With r2SCAN meta-GGA, we obtain for the Mössbauer hyperfine parameters of 197Au in AuPt5Mg2 (No. 55) a gold quadrupole splitting Δ of -1.32 mm/s, an electric field gradient V_zz at Au of -12.4 ×10²¹ V/m² and an Au quadrupolar asymmetry parameter η_Q of 0.08.
With r2SCAN meta-GGA, we obtain for the Mössbauer hyperfine parameters of 193Ir in IrTe2 (No. 205) an iridium quadrupole splitting Δ of -0.53 mm/s, an electric field gradient V_zz at Ir of -3.45 ×10²¹ V/m² and an Ir quadrupolar asymmetry parameter η_Q of 0.00.
Calculations on the Mössbauer hyperfine parameters of 193Ir in Ir2Rh2FeY2B4 (No. 69) with r2SCAN meta-GGA yield an iridium quadrupole splitting Δ of 4.28 mm/s, an electric field gradient V_zz at Ir of 25.7 ×10²¹ V/m² and an Ir quadrupolar asymmetry parameter η_Q of 0.71.
With r2SCAN meta-GGA, we obtain for the 193Ir Mössbauer spectrum of Zr3CoIr2ZnAl2 (Amm2) an iridium quadrupole splitting Δ of 5.90 mm/s, an electric field gradient V_zz at Ir of 38.1 ×10²¹ V/m² and an Ir quadrupolar asymmetry parameter η_Q of 0.14.
With r2SCAN meta-GGA, we obtain for the 193Ir Mössbauer spectrum of Ba2RhIrSn4 (Amm2) an iridium quadrupole splitting Δ of -2.01 mm/s, an electric field gradient V_zz at Ir of -11.4 ×10²¹ V/m² and an Ir quadrupolar asymmetry parameter η_Q of 0.95.
Calculations on the Mössbauer hyperfine parameters of 193Ir in Pt3Pd12Ir (No. 123) with r2SCAN meta-GGA yield an iridium quadrupole splitting Δ of 0.14 mm/s.
Calculations on the Mössbauer hyperfine parameters of 193Ir in IrPdCoO6 (No. 163) with r2SCAN meta-GGA yield an iridium quadrupole splitting Δ of 1.62 mm/s, an electric field gradient V_zz at Ir of 10.5 ×10²¹ V/m² and an Ir quadrupolar asymmetry parameter η_Q of 0.00.
Calculations on the Mössbauer hyperfine parameters of 197Au in Zn6AuNi (No. 123) with r2SCAN meta-GGA yield a gold quadrupole splitting Δ of 0.05 mm/s, an electric field gradient V_zz at Au of 0.46 ×10²¹ V/m² and an Au quadrupolar asymmetry parameter η_Q of 0.00.
Calculations on the 193Ir Mössbauer spectrum of LaIrCuGa5 (Imm2) with r2SCAN meta-GGA yield an iridium quadrupole splitting Δ of -0.61 mm/s, an electric field gradient V_zz at Ir of -3.93 ×10²¹ V/m² and an Ir quadrupolar asymmetry parameter η_Q of 0.05.
With r2SCAN+rVV10, we obtain for the Mössbauer hyperfine parameters of 197Au in AuCsSe2 (No. 63) a gold quadrupole splitting Δ of 2.34 mm/s, an electric field gradient V_zz at Au of 21.3 ×10²¹ V/m² and an Au quadrupolar asymmetry parameter η_Q of 0.46.
Calculations on the Mössbauer hyperfine parameters of 197Au in Au4Mg4Ba5 (No. 87) with r2SCAN meta-GGA yield a gold quadrupole splitting Δ of 1.78 mm/s, an electric field gradient V_zz at Au of 16.3 ×10²¹ V/m² and an Au quadrupolar asymmetry parameter η_Q of 0.43.
Calculations on the Mössbauer hyperfine parameters of 193Ir in CuIrTi2 (No. 63) with r2SCAN meta-GGA yield an iridium quadrupole splitting Δ of -0.74 mm/s, an electric field gradient V_zz at Ir of -4.80 ×10²¹ V/m² and an Ir quadrupolar asymmetry parameter η_Q of 0.15.
Calculations on the Mössbauer hyperfine parameters of 197Au in Zn12Au6Ba (No. 166) with r2SCAN meta-GGA yield a gold quadrupole splitting Δ of -0.97 mm/s, an electric field gradient V_zz at Au of -8.27 ×10²¹ V/m² and an Au quadrupolar asymmetry parameter η_Q of 0.82.
With r2SCAN meta-GGA, we obtain for the 193Ir Mössbauer spectrum of La8Rh5Ir (I-4) an iridium quadrupole splitting Δ of -4.61 mm/s, an electric field gradient V_zz at Ir of -29.9 ×10²¹ V/m² and an Ir quadrupolar asymmetry parameter η_Q of 0.00.
With r2SCAN+rVV10, we obtain for the Mössbauer hyperfine parameters of 197Au in AuYSrTeSe2 (No. 63) a gold quadrupole splitting Δ of 1.00 mm/s, an electric field gradient V_zz at Au of 9.15 ×10²¹ V/m² and an Au quadrupolar asymmetry parameter η_Q of 0.42.
Calculations on the 193Ir Mössbauer spectrum of IrBe2 (Cmcm) with r2SCAN meta-GGA yield an iridium quadrupole splitting Δ of 2.52 mm/s, an electric field gradient V_zz at Ir of 14.4 ×10²¹ V/m² and an Ir quadrupolar asymmetry parameter η_Q of 0.93.